IrTiSi (Pnma); DFT-PBEsol (remark: without LO-TO splitting); top optical phonon 458 cm-1
CoV (P2<sub>1</sub>/m); DFT-PBEsol (remark: without LO-TO splitting); top optical phonon 312 cm-1
Y3Sc2InN6 (P4/mmm); PET-MAD-S 1.6 (machine-learned potential) (remark: without LO-TO splitting); top optical phonon 623 cm-1
CuAgZnPd (P4mm); PET-OMAD-S (machine-learned potential) (remark: without LO-TO splitting); top optical phonon 212 cm-1